formula & system & functional & remark & total energy with respect to the rutile phase [meV per formula unit] \\
\hline
anatase TiO2 with 1 Al for Ti and 1 Cl for O in 8 formula units & lowest arrangement found, stress-free & HSE06 on r2SCAN+rVV10 geometries & the same calculation in r2SCAN+rVV10 missed its lab check; these methods wrongly put other TiO2 phases below rutile & -12.3 \\
anatase-type TiO$_{2}$ with Zr occupying 3 of the Ti sites in 8 formula units & one quasi-random structure, cell and atomic positions fully optimized & LDA & the same calculation in r2SCAN+rVV10 missed its lab check; these methods wrongly put other TiO2 phases below rutile & -45.2 \\
α-PbO$_{2}$-type TiO$_{2}$ with 2 Lu substituted for Ti and 1 O vacancy per 12 formula units & lowest-energy configuration found, zero stress & HSE06 on r2SCAN+rVV10 geometries & the same calculation in r2SCAN+rVV10 missed its lab check; the rutile cell can't hold a distortion that may lower it; the α-PbO2-type cell is partly reconstructed; these methods wrongly put other TiO2 phases below rutile; the α-PbO2-type cell's phonons weren't tested & -37.0 \\
anatase TiO2 with 2 Dy for Ti and 1 O vacancy in 12 formula units & lowest arrangement found, stress-free & PBEsol & the same calculation in r2SCAN+rVV10 missed its lab check; the rutile cell is partly reconstructed; the rutile cell can't hold a distortion that may lower it; the anatase cell is partly reconstructed; these methods wrongly put other TiO2 phases below rutile & -70.5 \\
aluminum- and fluorine-doped TiO$_{2}$ of the α-PbO$_{2}$ type (2 Al in place of titanium and 2 F in place of oxygen in 8 formula units) & lowest-energy configuration found, zero stress & r2SCAN+rVV10 & this method missed its lab check; these methods wrongly put other TiO2 phases below rutile; the α-PbO2-type cell's phonons weren't tested & 6.6 \\
brookite TiO2 with 2 Mg for Ti and 2 O vacancies in 8 formula units & lowest arrangement found, stress-free & r2SCAN+rVV10 & this method missed its lab check; the rutile cell is probably only metastable; the brookite cell is partly reconstructed; these methods wrongly put other TiO2 phases below rutile; the brookite cell's phonons weren't tested & -120.9 \\
anatase TiO$_{2}$ supercell of 16 formula units with 1 Ti replaced by Be and 2 H added interstitially & lowest-energy configuration found, zero stress & r2SCAN+rVV10 & this method missed its lab check; the rutile cell is partly reconstructed; the rutile cell can't hold a distortion that may lower it; these methods wrongly put other TiO2 phases below rutile & 28.5 \\
brookite TiO2 with 4 In for Ti and 2 O vacancies in 8 formula units & lowest arrangement found, stress-free & HSE06 on r2SCAN+rVV10 geometries & the same calculation in r2SCAN+rVV10 missed its lab check; the rutile cell is probably only metastable; the brookite cell is probably only metastable; the brookite cell is partly reconstructed; these methods wrongly put other TiO2 phases below rutile; the brookite cell's phonons weren't tested & -168.3 \\
α-PbO2-type TiO2 with 2 Al for Ti and 1 O vacancy in 16 formula units & one quasi-random cell, stress-free & r2SCAN+rVV10 & this method missed its lab check; these methods wrongly put other TiO2 phases below rutile; the α-PbO2-type cell's phonons weren't tested & 19.9 \\
brookite TiO$_{2}$ supercell of 16 formula units with 1 Ti replaced by Ca and 1 O removed & lowest-energy configuration found, zero stress & r2SCAN+rVV10 & this method missed its lab check; the rutile cell can't hold a distortion that may lower it; these methods wrongly put other TiO2 phases below rutile; the brookite cell's phonons weren't tested & -43.1 \\
anatase TiO$_{2}$ supercell of 8 formula units with 2 Ti replaced by Sc and 2 H added interstitially & lowest-energy configuration found, zero stress & r2SCAN+rVV10 & this method missed its lab check; these methods wrongly put other TiO2 phases below rutile & 46.5 \\
TiO$_{2}$ (α-PbO$_{2}$ prototype, 8 f.u.) with 4 Ga-for-Ti and 4 Ta-for-Ti substitutions & lowest-energy configuration found, zero stress & PBEsol & the same calculation in r2SCAN+rVV10 missed its lab check; these methods wrongly put other TiO2 phases below rutile; the α-PbO2-type cell's phonons weren't tested & -104.0 \\
Al-doped, O-deficient anatase TiO$_{2}$ (4 Al_Ti + 2 V_O in 12 f.u.) & lowest-energy configuration found, zero stress & PBEsol & the same calculation in r2SCAN+rVV10 missed its lab check; these methods wrongly put other TiO2 phases below rutile & -131.3 \\
anatase TiO$_{2}$:Sr,Ta (1 Sr and 2 Ta at Ti sites, 8-formula-unit cell) & lowest-energy configuration found, zero stress & PBEsol & the same calculation in r2SCAN+rVV10 missed its lab check; these methods wrongly put other TiO2 phases below rutile & -114.6 \\
anatase TiO$_{2}$:Al,Sb (1 Al and 1 Sb at Ti sites, 8-formula-unit cell) & lowest-energy configuration found, zero stress & r2SCAN+rVV10 & this method missed its lab check; these methods wrongly put other TiO2 phases below rutile & 53.5 \\
α-PbO$_{2}$-type TiO$_{2}$ with 2 Bi substituted for Ti and 1 O vacancy per 12 formula units & lowest-energy configuration found, zero stress & r2SCAN+rVV10 & this method missed its lab check; the rutile cell is partly reconstructed; the rutile cell can't hold a distortion that may lower it; the α-PbO2-type cell is partly reconstructed; these methods wrongly put other TiO2 phases below rutile; the α-PbO2-type cell's phonons weren't tested & -119.2 \\
α-PbO$_{2}$-type TiO$_{2}$ with 1 Zn substituted for Ti and 1 O vacancy per 16 formula units & lowest-energy configuration found, zero stress & r2SCAN+rVV10 & this method missed its lab check; these methods wrongly put other TiO2 phases below rutile; the α-PbO2-type cell's phonons weren't tested & 8.0 \\
scandium- and fluorine-doped TiO$_{2}$ of the α-PbO$_{2}$ type (2 Sc in place of titanium and 2 F in place of oxygen in 8 formula units) & lowest-energy configuration found, zero stress & HSE06 on r2SCAN+rVV10 geometries & the same calculation in r2SCAN+rVV10 missed its lab check; these methods wrongly put other TiO2 phases below rutile; the α-PbO2-type cell's phonons weren't tested & -9.2 \\
TiO$_{2}$ in the α-PbO$_{2}$ structure with 3 Ti replaced by Te in a cell of 8 formula units & one quasi-random structure, cell and atomic positions fully optimized & HSE06 on r2SCAN+rVV10 geometries & the same calculation in r2SCAN+rVV10 missed its lab check; the α-PbO2-type cell is partly reconstructed; these methods wrongly put other TiO2 phases below rutile; the α-PbO2-type cell's phonons weren't tested & -47.7 \\
Sr-doped, O-deficient anatase TiO$_{2}$ (1 Sr_Ti + 1 V_O in 16 f.u.) & lowest-energy configuration found, zero stress & r2SCAN+rVV10 & this method missed its lab check; the rutile cell is partly reconstructed; the rutile cell can't hold a distortion that may lower it; these methods wrongly put other TiO2 phases below rutile & -15.2 \\
α-PbO$_{2}$-type polymorph of TiO$_{2}$ with 2 V-for-Ti and 2 N-for-O substitutions in 8 f.u. & lowest-energy configuration found, zero stress & PBEsol & the same calculation in r2SCAN+rVV10 missed its lab check; these methods wrongly put other TiO2 phases below rutile; the α-PbO2-type cell's phonons weren't tested & -2.9 \\
brookite TiO2 with 1 Al for Ti and 1 F for O in 8 formula units & lowest-energy configuration found, zero stress & r2SCAN+rVV10 & this method missed its lab check; these methods wrongly put other TiO2 phases below rutile; the brookite cell's phonons weren't tested & -8.9 \\
anatase TiO2 with 1 La for Ti and 1 Sb for Ti in 8 formula units & lowest arrangement found, stress-free & LDA & the same calculation in r2SCAN+rVV10 missed its lab check; the rutile cell is partly reconstructed; functionals give different forms of the rutile cell; these methods wrongly put other TiO2 phases below rutile & -34.3 \\
anatase TiO$_{2}$ supercell of 16 formula units with 1 Ti replaced by Sr and 2 H added interstitially & lowest-energy configuration found, zero stress & HSE06 on r2SCAN+rVV10 geometries & the same calculation in r2SCAN+rVV10 missed its lab check; the rutile cell can't hold a distortion that may lower it; these methods wrongly put other TiO2 phases below rutile & -110.8 \\
TiO$_{2}$ (anatase, 8 f.u.) with Mg on 1 of the Ti sites and F on 2 of the O sites & lowest-energy configuration found, zero stress & PBEsol & the same calculation in r2SCAN+rVV10 missed its lab check; these methods wrongly put other TiO2 phases below rutile & -2.7 \\
brookite TiO2 with 5 Zr for Ti in 8 formula units & one quasi-random cell, stress-free & HSE06 on r2SCAN+rVV10 geometries & the same calculation in r2SCAN+rVV10 missed its lab check; these methods wrongly put other TiO2 phases below rutile; the brookite cell's phonons weren't tested & -43.7 \\
anatase TiO2 with 2 Si for Ti in 8 formula units & one quasi-random cell, stress-free & HSE06 on r2SCAN+rVV10 geometries & the same calculation in r2SCAN+rVV10 missed its lab check; these methods wrongly put other TiO2 phases below rutile & -54.0 \\
α-PbO2-type TiO2 with 2 Ga for Ti and 2 Sb for Ti in 8 formula units & lowest arrangement found, stress-free & LDA & the same calculation in r2SCAN+rVV10 missed its lab check; these methods wrongly put other TiO2 phases below rutile; the α-PbO2-type cell's phonons weren't tested & 25.7 \\
TiO$_{2}$ (anatase, 8 f.u.) with Bi on 1 of the Ti sites and F on 1 of the O sites & lowest-energy configuration found, zero stress & PBEsol & the same calculation in r2SCAN+rVV10 missed its lab check; these methods wrongly put other TiO2 phases below rutile & -76.2 \\
anatase TiO2 with 1 Sc for Ti and 1 V for Ti in 8 formula units & lowest arrangement found, stress-free & LDA & the same calculation in r2SCAN+rVV10 missed its lab check; these methods wrongly put other TiO2 phases below rutile & -14.2 \\
anatase-type TiO$_{2}$ with Te occupying 1 of the Ti sites in 16 formula units & unstressed & LDA & the same calculation in r2SCAN+rVV10 missed its lab check; these methods wrongly put other TiO2 phases below rutile & -5.1 \\
α-PbO2-type TiO2 with 1 C for Ti in 8 formula units & stress-free & HSE06 on r2SCAN+rVV10 geometries & the same calculation in r2SCAN+rVV10 missed its lab check; these methods wrongly put other TiO2 phases below rutile; the α-PbO2-type cell's phonons weren't tested & 43.9 \\